DFT results

[r2SCAN+rVV10] C₂₉H₂₉NO₈S₂ in P1: stiffness coefficient c45 = 0.5 GPa, stiffness coefficient c46 = 0.0 GPa, stiffness coefficient c56 = -0.8 GPa
[r2SCAN+rVV10] Sr3Sn2As4 in P21/c: stiffness coefficient c44 = 37.1 GPa, stiffness coefficient c55 = 36.1 GPa, stiffness coefficient c66 = 28.4 GPa, stiffness coefficient c15 = -11.7 GPa, stiffness coefficient c25 = 8.7 GPa, stiffness coefficient c35 = -0.5 GPa
[r2SCAN meta-GGA] Ba3 O6 Pt1 in C2/m (remark: elastically unstable): stiffness coefficient c44 = 33.6 GPa, stiffness coefficient c55 = 44.0 GPa, stiffness coefficient c66 = 3.8 GPa, stiffness coefficient c15 = 13.6 GPa, stiffness coefficient c25 = -14.1 GPa, stiffness coefficient c35 = -15.5 GPa
[r2SCAN+rVV10] Ag2 Cu1 O6 Se2 in C2/m: stiffness coefficient c44 = 11.2 GPa, stiffness coefficient c55 = 11.0 GPa, stiffness coefficient c66 = 5.1 GPa, stiffness coefficient c15 = 8.1 GPa, stiffness coefficient c25 = 1.3 GPa, stiffness coefficient c35 = -11.1 GPa
[r2SCAN+rVV10] As1 In1 S3 in Cmc2₁ (remark: elastically unstable): stiffness coefficient c11 = 125 GPa, stiffness coefficient c12 = 17.5 GPa, stiffness coefficient c13 = 39.7 GPa, stiffness coefficient c22 = 40.4 GPa, stiffness coefficient c23 = 10.2 GPa, stiffness coefficient c33 = 103 GPa
[r2SCAN meta-GGA] Al1 N1 Sc2 Zr1 in P4/mmm: stiffness coefficient c11 = 249 GPa, stiffness coefficient c12 = 56.1 GPa, stiffness coefficient c13 = 67.5 GPa, stiffness coefficient c33 = 279 GPa, stiffness coefficient c44 = 86.1 GPa, stiffness coefficient c66 = 92.9 GPa
[r2SCAN meta-GGA] Al1 Cd1 Ce3 S7 in P6₃: stiffness coefficient c11 = 97.3 GPa, stiffness coefficient c12 = 30.7 GPa, stiffness coefficient c13 = 37.0 GPa, stiffness coefficient c33 = 46.3 GPa, stiffness coefficient c44 = 35.6 GPa
[r2SCAN meta-GGA] Ge2 Ni3 Pt1 in P4mm: stiffness coefficient c11 = 240 GPa, stiffness coefficient c12 = 164 GPa, stiffness coefficient c13 = 150 GPa, stiffness coefficient c33 = 334 GPa, stiffness coefficient c44 = 12.2 GPa, stiffness coefficient c66 = 72.4 GPa
[r2SCAN meta-GGA] Hf3Zr2Pt2 in C2/m: stiffness coefficient c46 = -0.4 GPa
[r2SCAN+rVV10] C₆H₄F₂O in P2₁2₁2₁: stiffness coefficient c44 = 9.8 GPa, stiffness coefficient c55 = 7.0 GPa, stiffness coefficient c66 = 9.4 GPa
[r2SCAN meta-GGA] Al9 S16 Zn3 in R3m: stiffness coefficient c11 = 156 GPa, stiffness coefficient c12 = 70.2 GPa, stiffness coefficient c13 = 58.0 GPa, stiffness coefficient c33 = 168 GPa, stiffness coefficient c44 = 34.5 GPa, stiffness coefficient c14 = -14.9 GPa
[r2SCAN meta-GGA] Cu2 Hf1 Mn1 S4 in I4̄2m: stiffness coefficient c11 = 91.7 GPa, stiffness coefficient c12 = 68.6 GPa, stiffness coefficient c13 = 64.4 GPa, stiffness coefficient c33 = 93.9 GPa, stiffness coefficient c44 = 21.5 GPa, stiffness coefficient c66 = 30.6 GPa
[r2SCAN+rVV10] C₇H₈N₂O₄ in P1̄: stiffness coefficient c11 = 95.0 GPa, stiffness coefficient c12 = 6.0 GPa, stiffness coefficient c13 = 9.8 GPa, stiffness coefficient c22 = 16.3 GPa, stiffness coefficient c23 = 15.0 GPa, stiffness coefficient c33 = 36.9 GPa
[r2SCAN meta-GGA] La1 Sc6 Y1 in P6̄m2: stiffness coefficient c11 = 82.8 GPa, stiffness coefficient c12 = 33.1 GPa, stiffness coefficient c13 = 23.1 GPa, stiffness coefficient c33 = 97.6 GPa, stiffness coefficient c44 = 27.0 GPa
[r2SCAN meta-GGA] Ge1 Ta3 in P4₂/n: stiffness coefficient c16 = -2.0 GPa
[r2SCAN meta-GGA] Ga2 La3 Pd4 in C2/m: stiffness coefficient c44 = 33.0 GPa, stiffness coefficient c55 = 16.6 GPa, stiffness coefficient c66 = 15.2 GPa, stiffness coefficient c15 = -2.8 GPa, stiffness coefficient c25 = -5.6 GPa, stiffness coefficient c35 = 7.4 GPa
[r2SCAN meta-GGA] Al1 Ir3 Sc2 in Cmmm: stiffness coefficient c44 = 110 GPa, stiffness coefficient c55 = 107 GPa, stiffness coefficient c66 = 99.3 GPa
[r2SCAN+rVV10] Nb2 P1 Te2 in R3̄m: stiffness coefficient c11 = 139 GPa, stiffness coefficient c12 = 39.3 GPa, stiffness coefficient c13 = 21.3 GPa, stiffness coefficient c33 = 44.8 GPa, stiffness coefficient c44 = 8.8 GPa, stiffness coefficient c14 = -4.0 GPa
[r2SCAN meta-GGA] Co1 Ge2 Pd1 in Pmc2₁: stiffness coefficient c44 = 106 GPa, stiffness coefficient c55 = 102 GPa, stiffness coefficient c66 = 84.9 GPa
[r2SCAN meta-GGA] ZnAlON in Pca21: stiffness coefficient c11 = 236 GPa, stiffness coefficient c12 = 108 GPa, stiffness coefficient c13 = 89.8 GPa, stiffness coefficient c22 = 206 GPa, stiffness coefficient c23 = 90.6 GPa, stiffness coefficient c33 = 222 GPa
[r2SCAN meta-GGA] Bi1 Sc6 Se5 in C2/m: stiffness coefficient c44 = 62.7 GPa, stiffness coefficient c55 = 64.0 GPa, stiffness coefficient c66 = 44.7 GPa, stiffness coefficient c15 = -25.4 GPa, stiffness coefficient c25 = 25.4 GPa, stiffness coefficient c35 = 0.1 GPa
[r2SCAN meta-GGA] ordered Mg₀.₈Zn₀.₂In in P1̄: stiffness coefficient c44 = 15.2 GPa, stiffness coefficient c55 = 16.2 GPa, stiffness coefficient c66 = 18.9 GPa, stiffness coefficient c14 = -3.5 GPa, stiffness coefficient c15 = -2.1 GPa, stiffness coefficient c16 = 4.6 GPa
[r2SCAN meta-GGA] La8 Mg2 Zn1 in C2/m: stiffness coefficient c46 = 9.5 GPa
[r2SCAN+rVV10] BaLaAuSe2S in Cmcm: stiffness coefficient c11 = 103 GPa, stiffness coefficient c12 = 37.8 GPa, stiffness coefficient c13 = 26.1 GPa, stiffness coefficient c22 = 72.2 GPa, stiffness coefficient c23 = 37.4 GPa, stiffness coefficient c33 = 102 GPa